Al migration by the vacancy mechanism in wurtzite GaN (P63mc) (path: the lowest for long-range travel within one plane, on Ga's site, paired with a vacancy of Ga, charge -3) was studied in r²SCAN (remark: a rival form or path lies close; not checked against measurements), where its lowest principal value of the saddle's elastic dipole less the ground state's orientation average (positive if it expands the crystal) equals -12.3 eV, its middle principal value of the saddle's elastic dipole less the ground state's orientation average (positive if it expands the crystal) equals -4.5 eV and its highest principal value of the saddle's elastic dipole less the ground state's orientation average (positive if it expands the crystal) equals 4.6 eV.

Zr substituting for S in free-standing monolayer 1T-ZrS2 was studied in HSE (remark: the same atoms are lower as another defect; the spin is unsure; such sites, shapes and spins missed their lab check), where its net spin moment (charge +2) equals 2 μB and its net spin moment (charge 0) equals 0.0 μB.

Within LAK on r2SCAN geometries, an O atom (bonded to 2 In and 1 Ga; 3.96 Å from the defect) at interstitial H (charge +1; as a hydroxyl; nearest metals In at 2.6 Å, Ga at 2.8 Å, In at 2.8 Å, Ga at 3.0 Å and Ga at 3.0 Å) in amorphous oxide of In and Ga in the atomic ratio 1:1 (remark: such values missed their lab check; a learned potential made the glass) is found to have a quadrupole coupling C_Q of ¹⁷O of 5.09 MHz.

In and Lu co-doped wurtzite AlN (4.17% and 4.17% of cation sites, respectively) (zero stress, one Al44In2Lu2N48 special quasirandom structure (SQS), single-domain) was studied in HSE (remark: not checked against measurements), where its piezoelectric constant e33 equals 1.58 C/m², its piezoelectric constant e31 equals -0.62 C/m², its piezoelectric constant e15 equals -0.33 C/m² and its piezoelectric constant e31,f of a clamped film equals -1.13 C/m².